According to DFT-PBEsol, a neutral Pb vacancy (site 2 of 3) in PbSiC2 (space group P3m1) (36-atom cell) has an average displacement of first-nearest-neighbor atoms away from the defect site of -0.076 Å and a largest displacement magnitude among host-lattice atoms of 0.156 Å. At the revTPSS level, PbZn₃LaSi (space group P6₃/mmc, hexagonal) (remark: doubtful: it includes the strain energy of another functional's geometry) shows a formation energy of -0.04 eV atom⁻¹. According to DFT-PBEsol, the (100) face of NbP₂ (niobium diphosphide) (space group C2/m, monoclinic) (11.6 Å thick film) has a work function Φ of 3.74 eV. According to DFT-PBE, the MoNb(100) surface (space group Cmmm, orthorhombic) (6.5 Å thick film) has a mean density of states in a window of roughly ±0.2 eV centred on EF of 1.920 states/eV per atom. At the MEAM (force field) level, the Si₃C(112̄0) surface (space group R3m, rhombohedral) (9.9 Å thick film) shows a γ_surf of 1.80 J/m2. According to DFT-r2SCAN, an arsenic dopant on a sulfur site (As_S) in MnK₂S₂ (space group Ibam, orthorhombic) (25% As-doped) (remark: not the ground state) has a lattice parameter a of 6.973 Å, a lattice parameter b of 12.82 Å, a cell length c of 6.322 Å, a mean distance between the dopant and its 2 nearest neighbours of 2.484 Å and a ΔV_atom/V_atom of 3.399 %. At the SevenNet-0 (machine-learned potential) level, a neutral germanium vacancy defect (Vac_Ge) in a sheet of GeBi₂Te₄ (supercell of 28 atoms at an in-plane biaxial strain of +1%, chemical potentials of the pure elements) shows a formation energy E_f of 0.74 eV. At the DFT-r2SCAN level, a neutral strontium vacancy defect (Vac_Sr) in HfFe₂SrO₆ (space group R3, rhombohedral) (40-atom simulation cell) shows a total magnetization of the cell of 1.999 Bohr magnetons and a largest atomic spin magnetic moment of 3.980 Bohr magnetons. According to TPSS, a sheet of SnSb2Te4 (space group R-3m) (1 layer) has an electron effective mass m* of 0.10 m₀. According to DFT-PBE, In₂Cu₂STeSe₂ (space group C2, monoclinic) has a formation energy of -0.41 eV atom⁻¹. At the WC level, the VScC₂(112̄0) surface (space group R3̄m, rhombohedral) (6.1 Å thick film) (remark: doubtful: it includes the strain energy of another functional's geometry) shows a γ_surf of 2.67 J/m2. According to DFT-PBE, the BeLiBO₃(010) surface (space group P1̄, triclinic) (7.9 Å thick film) (remark: doubtful: it includes the strain energy of another functional's geometry) has a γ_surf of 1.40 J/m2.